According to r2SCAN+rVV10, trigonal NaTlPaCl6 (P-31c, no. 163) has a principal component of the electric field gradient at the chlorine site of 3.21 ×10²¹ V/m², a ηQ(Cl) of 0.71, an absolute value of eQV_zz/h at the chlorine nucleus of 6.35 MHz and a highest nuclear quadrupole resonance frequency of chlorine of 3.43 MHz.